First-principles data

Crystal & Symmetry & Case & Functional & Remark & Calculated band gap E$_g$ [eV] & measured \\
\hline
C$_6$Br$_6$ & P2$_1$/c & +1.5% equibiaxial strain in (100) & r2SCAN50 & - & 6.27 & - \\
LiSc$_2$BiO$_6$ (lithium scandium bismuth oxide) & R3 & -1.5% equibiaxial strain in (0001) & HSE & - & 4.03 & - \\
KBiSeTe & R3m & - & DFT-LDA & - & 1.23 & - \\
Ag2SbOF5 & Imm2 & - & HSE & doubtful: two programs disagree under PBEsol & 3.10 & - \\
CsLiHgTe$_2$ (cesium lithium mercury telluride) & I-4m2 & - & r²SCAN & - & 1.12 & - \\
zinc telluride (ZnTe) & Pnma & 2 GPa & HSE & - & 1.79 & ZnTe (cubic, F-43m) at ambient pressure: band gap 2.26 eV (300 K) \\
Pb$_3$Ge$_5$ (lead germanide) & R3m & cell parameters taken from Sn$_3$Ge$_5$ & HSE & - & 0.00 & - \\
monoclinic HfO2 & P21/c & - & HSE06@PBE & - & 5.90 & band gap 5.7 eV (monoclinic) \\
ordered Ga$_{0.5}$Al$_{0.5}$As & P-4m2 & - & AM05 & - & 1.10 & - \\
Pb$_2$OPo & P4/nmm & - & r²SCAN & - & 0.80 & - \\
ordered Mg$_{0.4}$Hg$_{0.6}$Te & I-4m2 & +1.6% equibiaxial strain in (001) & CAM-B3LYP & doubtful: the k-mesh, or the interpolation on it, may be too coarse & 3.80 & - \\
Sc$_2$TaC$_2$ (scandium tantalum carbide) & C2/c & -1% equibiaxial strain in (001) & r²SCAN & - & 0.00 & - \\